r²SCAN+rVV10 gives C12H8N2O7S (Cc) a formation energy of -0.20 eV per atom. r²SCAN+rVV10 predicts that Ca3Sb4 (calcium antimonide) (Cmcm) has a formation energy of -0.88 eV per atom. r²SCAN gives LaRhIn3 (Pnma) a formation energy of -0.65 eV per atom. r²SCAN predicts that the Pd-In-Bi compound Pd12InBi3 (P4/mmm) has a formation energy of -0.30 eV per atom. r²SCAN gives La2Co2Al2C (lanthanum cobalt aluminum carbide) (C2/m) a formation energy of -0.35 eV per atom. r²SCAN predicts that BaSiF (R-3m) has a formation energy of -2.24 eV per atom. r²SCAN predicts that Ga5Ho3O12 garnet has a formation energy of -2.85 eV per atom. r²SCAN gives RbClF2 (P63/mmc) a formation energy of -1.81 eV per atom. r²SCAN+U predicts that K2MnU3O11 (potassium manganese uranium oxide) (R-3c) has a formation energy of -2.98 eV per atom. r²SCAN gives FeRh9Zn2 (P4/mmm) a formation energy of -0.13 eV per atom. r²SCAN predicts that AcAlH6 (actinium aluminum hydride) (R-3m) has a formation energy of -0.44 eV per atom. r²SCAN+rVV10 predicts that K3TlCe2S6 (potassium thallium cerium sulfide) (C2/m) has a formation energy of -1.67 eV per atom. r²SCAN predicts that ZrSnS2 (zirconium tin sulfide) (R-3m) has a formation energy of -1.23 eV per atom. r²SCAN gives TbBe3P3 (terbium beryllium phosphide) (R-3) a formation energy of -0.78 eV per atom. r²SCAN predicts that La11In6Si4 (lanthanum indium silicide) (I4/mmm) has a formation energy of -0.70 eV per atom. r²SCAN+U+rVV10 predicts that KCu2MoCl8 (potassium copper molybdenum chloride) (P-1) has a formation energy of -1.10 eV per atom. r²SCAN predicts that AgCo5Se8 (silver cobalt selenide) (Cm) has a formation energy of -0.26 eV per atom. r²SCAN+rVV10 gives ordered Rb3AuBr0.5Cl1.5 (C2/m) a formation energy of -1.51 eV per atom. r²SCAN gives LaY2P3 (lanthanum yttrium phosphide) (P-3m1) a formation energy of -1.84 eV per atom. r²SCAN predicts that the Hf-Co-Pd compound Hf2Co2Pd (P4/mbm) has a formation energy of -0.39 eV per atom. r²SCAN predicts that Sc3PaS6 (P21/m) has a formation energy of -2.11 eV per atom. r²SCAN gives Cs4Hg3F10 (cesium mercury fluoride) (I4/mmm) a formation energy of -2.29 eV per atom. r²SCAN+rVV10 predicts that RbCuAuSe2 (rubidium copper gold selenide) (Cmme) has a formation energy of -0.54 eV per atom. r²SCAN predicts that CrCuSr2O3S (P4/nmm) has a formation energy of -2.29 eV per atom. r²SCAN+rVV10 gives Cs3Y2I9 (cesium yttrium iodide) (P63/mmc) a formation energy of -1.73 eV per atom. r²SCAN predicts that Hf2Co6B (hafnium cobalt boride) (P4/mmm) has a formation energy of -0.23 eV per atom. r²SCAN gives BaCdV2O7 (barium cadmium vanadium oxide) (Pnma) a formation energy of -2.61 eV per atom. r²SCAN predicts that the Mn-Au-Al compound Mn2Au6Al (P42/mnm) has a formation energy of -0.30 eV per atom. r²SCAN gives LaNi5P3 (Cmcm) a formation energy of -0.86 eV per atom. r²SCAN predicts that Fr4AmO5 (francium americium oxide) (C2) has a formation energy of -1.78 eV per atom. r²SCAN predicts that Bi4NiS7 (bismuth nickel sulfide) (C2/m) has a formation energy of -0.41 eV per atom. r²SCAN gives Fe2Se3 (iron selenide) (C2/m) a formation energy of -0.29 eV per atom.